Simulation summary

Task: estimate the HSE06 result for Ag4Co in #72 (under uniaxial strain of +1.5% in the [100] direction).
Answer: D(E) averaged from about 0.2 eV below to about 0.2 eV above EF 0.263 states/eV per atom, spin polarisation near the Fermi level -7.03 % and largest local spin magnetic moment μ_spin 2.172 μ_B

Q: What does r²SCAN give for Mo3Pd in Pm-3n (on the lattice of Nb3Pd)?
A: The D(E) averaged from about 0.2 eV below to about 0.2 eV above EF is 1.167 states/eV per atom, the arithmetic mean of the Voigt and Reuss shear moduli is 44.11 GPa, the aggregate Young's modulus Y (VRH) is 120.1 GPa, the C11 is 270.7 GPa, the C12 is 81.59 GPa and the C44 is 24.99 GPa.

Q: What does r²SCAN give for Co4Ga3Al in #166 (under an applied pressure of 1.5 GPa)?
A: The D(E) averaged from about 0.2 eV below to about 0.2 eV above EF is 0.562 states/eV per atom.

Task: estimate the LDA result for CrB-type VB in Cmcm (-2.25% uniaxial strain along [100]).
Answer: D(E) averaged from about 0.2 eV below to about 0.2 eV above EF 0.311 states/eV per atom and avg. Fermi velocity vF 4.120 10⁵ m/s

Q: What does rVV10 give for Ir3Ge in #221 (same cell size and shape as Ni3Ge)?
A: The D(E) averaged from about 0.2 eV below to about 0.2 eV above EF is 0.835 states/eV per atom, the avg. Fermi velocity vF is 3.281 10⁵ m/s, the arithmetic mean of the Voigt and Reuss shear moduli is 260.3 GPa, the aggregate Young's modulus Y (VRH) is 703.0 GPa, the C11 is 983.1 GPa and the C12 is 681.4 GPa.

Task: estimate the r²SCAN+rVV10 result for Ti2Co2Cu2PbAl in #115.
Answer: D(E) averaged from about 0.2 eV below to about 0.2 eV above EF 0.575 states/eV per atom

Task: estimate the GGA-PBEsol result for CaRuCuSi2 in #119.
Answer: D(E) averaged from about 0.2 eV below to about 0.2 eV above EF 0.549 states/eV per atom, arithmetic mean of the Voigt and Reuss shear moduli 61.65 GPa, aggregate Young's modulus Y (VRH) 157.7 GPa, C11 182.8 GPa, C12 74.70 GPa and C13 91.59 GPa

Q: What does r²SCAN+rVV10 give for CoPd2PtTe6 in R-3 (at 1.5 GPa)?
A: The D(E) averaged from about 0.2 eV below to about 0.2 eV above EF is 0.450 states/eV per atom.

Q: What does r²SCAN+D3(BJ) give for V2Se3 in #12 (uniaxial [010] strain of +1.6%, laterally clamped) (remark: doubtful: the average over energy may be far from the value at the Fermi level itself, and can even change the other way)?
A: The D(E) averaged from about 0.2 eV below to about 0.2 eV above EF is 0.397 states/eV per atom.

Task: estimate the GGA-PBEsol result for Mo2Ag3Co3 in #38 (same cell size and shape as Mo2Ru3Co3).
Answer: D(E) averaged from about 0.2 eV below to about 0.2 eV above EF 1.075 states/eV per atom

Task: estimate the HSE06 result for WNi5Al4 in #123 (same cell size and shape as WIr5Al4).
Answer: D(E) averaged from about 0.2 eV below to about 0.2 eV above EF 0.457 states/eV per atom

Task: estimate the LAK result for Ti2SiC in #194 (remark: doubtful).
Answer: D(E) averaged from about 0.2 eV below to about 0.2 eV above EF 0.354 states/eV per atom